DFT results

* yttrium orthoniobate [P2/c, monoclinic], under biaxial strain of +2.4% in the (001) plane, other dimensions fixed: PBEsol energy difference ΔE with respect to the unstrained lattice 14.13 meV/atom, mean in-plane normal stress in the tension-positive convention 7.521 GPa
* ordered Ga0.5Al0.5N [P3m1, trigonal]: SCAN calculated min. direct gap 3.470 eV
* ordered Hf0.25Zr0.75S2 [Cmmm, orthorhombic]: SevenNet-l3i5 (machine-learned potential) (remark: doubtful: it relaxed to a cell whose proportions differ from the given one's by over 8%) heat of formation -1.30 eV atom⁻¹
* SnSi2O6 [C222, orthorhombic]: PET-MAD-S 1.6 (machine-learned potential) V/N 16.2 Å³ per atom
* CuPt-type In0.5Ga0.5As: PET-MAD-S 1.6+D3(BJ) (machine-learned potential) transverse acoustic velocity vT in polycrystalline form 2.391 km/s, θD from elastic constants 270.2 K
* HfSnS4 [R-3m, rhombohedral]: PBE V/N 22.2 Å³ per atom
* sillimanite (Al2SiO5) [Pnma], +2% uniaxial strain along [001], other dimensions held: PBEsol mean NN distance 1.692 Å, shortest Si nearest-neighbour distance 1.593 Å, d_max from Si to its first coordination shell 1.660 Å
* LaYCo2Ge4 [Immm, orthorhombic]: PBE a-axis length 4.234 Å, unit cell dimension b 8.752 Å, c-axis lattice parameter 15.94 Å
* Pb2TiNbO6 [P4/mmm, tetragonal], (001) biaxial strain, ε = -0.75%: PBE V/N 13.0 Å³ per atom
* SrTi2GeO6 [P4/mmm, tetragonal], pressurized to 6 GPa: GW (G0W0 from PBE) calculated bandgap energy 3.40 eV
* α-cristobalite silicon dioxide [P41212, tetragonal], -0.5% [001] uniaxial strain: HSE06@PBE calculated bandgap energy 7.33 eV [experimental value: unstrained SiO2 (amorphous, fused silica): band gap 9.0 eV (298 K)]
* ordered CuBr0.5I0.5 [Pmc21, orthorhombic]: PBE calculated density 5.313 g/cm3, mean NN distance 2.539 Å, a-axis length 4.204 Å, unit cell dimension b 7.216 Å, c-axis lattice parameter 6.880 Å, average of the 4 shortest interatomic distances from the Br site 2.520 Å
* TaVN2 [P-6, hexagonal], (0001) biaxial strain, ε = +1%: PET-OMAD-S (machine-learned potential) energy difference ΔE with respect to the unstrained lattice 4.128 meV/atom, mean in-plane normal stress in the tension-positive convention 6.331 GPa
* ScGe2TaO6 [Fm-3m, cubic]: PBE (remark: doubtful) hole eff. mass (directional harmonic avg.) 1.640 m₀
* Cd3B2Ge3C2 [P-6m2, hexagonal], pressurized to 6 GPa: PBEsol electronic density of states near the Fermi level (within about 0.2 eV) 0.304 states/eV per atom
* TaNbSe5 [I4mm, tetragonal]: PBE calculated density 3.953 g/cm3, mean NN distance 2.451 Å, a-axis length 6.842 Å, c-axis lattice parameter 12.00 Å, average of the 2 shortest interatomic distances from the Se site 2.474 Å
* Sr2Sn2Se3Te3 [Cm, monoclinic]: PBE electronic density of states near the Fermi level (within about 0.2 eV) 0.123 states/eV per atom
* Ga3AlP2As2 [Cm, monoclinic]: PW91 calculated min. direct gap 1.247 eV
* caesium hafnium iodide [Fm-3m, cubic], (110) biaxial strain, ε = +2%: PBE calculated bandgap energy 2.23 eV
* β-trisilicon tetranitride [P63/m, hexagonal], under biaxial strain of +2% in the (10-10) plane, other dimensions fixed: GFN1-xTB (tight binding) hole eff. mass (directional harmonic avg.) 1.722 m₀, energy difference ΔE with respect to the unstrained lattice 12.55 meV/atom, mean in-plane normal stress in the tension-positive convention 8.506 GPa
* WRu4Ir [Amm2, orthorhombic], -2.4% [100] uniaxial strain: PET-OMat-S (machine-learned potential) energy difference ΔE with respect to the unstrained lattice 12.63 meV/atom, uniaxial stress (tension positive) -11.76 GPa
* antiperovskite CdCNi3 [Pm-3m, cubic]: PBEsol electronic density of states near the Fermi level (within about 0.2 eV) 0.845 states/eV per atom
* Mn2Co2N [P4/mmm, tetragonal], (110) biaxial strain, ε = +1%: r2SCAN electronic density of states near the Fermi level (within about 0.2 eV) 0.594 states/eV per atom, spin polarization around the Fermi energy -15.95 %, maximum spin magnetic moment on a single atom 3.144 Bohr magnetons
* CaLa2Zr [P-3m1, trigonal]: PBE heat of formation 0.16 eV atom⁻¹